Simulation summary

SnNbHfC [P-3m1, No. 164] was studied in r²SCAN, where its B_0 equals 159 GPa.
Within r2SCAN+rVV10, NiPS3 [C2/m, No. 12] is found to have a B_0 of 40 GPa.